## monoclinic hafnia, N_i-N_i pair, charge +2, at a 3-fold site of O, C1 symmetry, atom: one of the defect's two N, with 1 N, 1 O and 2 Hf as neighbours
r2SCAN results
on-site force constant along the stiffest axis (all other atoms fixed): 82.5 eV/Å²
on-site force constant along the intermediate principal axis (all other atoms fixed): 43.9 eV/Å²
self-force constant along the softest principal axis with the rest of the lattice frozen: 12.7 eV/Å²

## diamond cubic silicon in Fd-3m, In_Si-B_Si pair, charge 0, C3v symmetry, atom: the defect's B, with 3 Si and 1 In as neighbours
r2SCAN results
remark: the structure may be metastable in r2SCAN; the ground state's spin is unsure; a nearby empty level may soften the modes too much
on-site force constant along the stiffest axis (all other atoms fixed): 15.3 eV/Å²
on-site force constant along the intermediate principal axis (all other atoms fixed): 14.3 eV/Å²
self-force constant along the softest principal axis with the rest of the lattice frozen: 5.36 eV/Å²

## low quartz (silica), H_i-H_i pair, charge 0, C2 symmetry, atom: one of the defect's two H, with 1 H as neighbours
r2SCAN results
on-site force constant along the stiffest axis (all other atoms fixed): 38.3 eV/Å²
on-site force constant along the intermediate principal axis (all other atoms fixed): 2.57 eV/Å²
self-force constant along the softest principal axis with the rest of the lattice frozen: 0.86 eV/Å²
ΔZPE (H − D, harmonic approximation): 67 meV

## 4H-silicon carbide, N_i-P_Si pair, 4H polytype, charge 0, Cs symmetry, atom: the defect's N, with 1 C, 1 P and 1 Si as neighbours
r2SCAN results
on-site force constant along the stiffest axis (all other atoms fixed): 73.2 eV/Å²
on-site force constant along the intermediate principal axis (all other atoms fixed): 25.7 eV/Å²
self-force constant along the softest principal axis with the rest of the lattice frozen: 4.30 eV/Å²